* Pt4S3Se4Te (Cm): LAK D(E) averaged from about 0.4 eV below to about 0.4 eV above E_F 0.268 states/eV per atom